compound, symmetry, experimental value, theory, result
RbAlSiTe4, "P4/nbm, #125", -, r²SCAN+rVV10, density 4.20 g/cm³; energy above competing phases 10 meV/atom; cohesive energy 3.37 eV/atom
MgCu2-type LuAl2, -, density = 6.552 g/cm³ (X-ray density), r²SCAN+rVV10, density 6.70 g/cm³; energy above competing phases -88 meV/atom; cohesive energy 4.57 eV/atom; states at Fermi level 0.56 per eV per atom
RbEuCl3, "Pm-3m, #221", -, r²SCAN+rVV10, density 3.32 g/cm³; energy above competing phases 95 meV/atom; cohesive energy 3.97 eV/atom
infinite-layer SrFeO2, P4/mmm, -, r2SCAN meta-GGA, density 5.31 g/cm³; cohesive energy 5.28 eV/atom
HgZr2N2Se2, "P-3m1, #164", -, r2SCAN meta-GGA, density 7.02 g/cm³; energy above competing phases 160 meV/atom; cohesive energy 5.05 eV/atom
MgSn3Te4, I4/mmm, -, vdW-DF3-opt2, density 5.99 g/cm³; energy above competing phases 26 meV/atom; states at Fermi level 0.01 per eV per atom
In3Se4, "R-3m, #166", -, r²SCAN+rVV10, density 6.22 g/cm³; energy above competing phases 11 meV/atom; cohesive energy 3.34 eV/atom; states at Fermi level 0.14 per eV per atom
PbLaO2Cl, "I4mm, #107", -, r²SCAN+rVV10, density 6.78 g/cm³; energy above competing phases 35 meV/atom; cohesive energy 5.49 eV/atom
RbCd(CO3)F, "P-6m2, #187", -, r2SCAN meta-GGA, density 4.50 g/cm³; energy above competing phases 43 meV/atom; cohesive energy 4.58 eV/atom
Mg2AgIn, Fm-3m, -, r2SCAN meta-GGA, density 5.58 g/cm³; cohesive energy 2.31 eV/atom; states at Fermi level 0.302 per eV per atom
Sn3O4, Pccn, -, r2SCAN meta-GGA, density 5.63 g/cm³; energy above competing phases 24 meV/atom; cohesive energy 4.60 eV/atom
magnesium indium selenide (MgIn2Se4), "R-3m, #166", -, r²SCAN+rVV10, density 4.98 g/cm³; energy above competing phases -11 meV/atom; cohesive energy 3.47 eV/atom